DFT results

Formula, Functional, Remark, Result
"single Mo atom adsorbed at an A-type, square-microfaceted step of Ag(111)", transition-state theory on RPBE with r2SCAN+rVV10's prefactor, "the same calculation in r2SCAN+rVV10 missed its lab check on barriers; the adatom is metastable, as it's lower once it enters or rearranges the surface; the prefactor is assumed, and may be tenfold off", rate constant k(25 °C) per path for descent of the step by the exchange mechanism 2.5e+09 s⁻¹; rate constant k(100 °C) per path for descent of the step by the exchange mechanism 8.5e+09 s⁻¹; rate constant k(250 °C) per path for descent of the step by the exchange mechanism 3.4e+10 s⁻¹
single Ag atom adsorbed at the B step edge (triangular microfacet) of Hf(0001), transition-state theory on PBEsol, "the same calculation in r2SCAN+rVV10 missed its lab check on barriers; the prefactor is assumed, and may be tenfold off", rate constant k(25 °C) per path for descent of the step by the exchange mechanism 5.2 s⁻¹; rate constant k(100 °C) per path for descent of the step by the exchange mechanism 1000 s⁻¹; rate constant k(250 °C) per path for descent of the step by the exchange mechanism 420000 s⁻¹; rate constant k(400 °C) per path for descent of the step by the exchange mechanism 1.2e+07 s⁻¹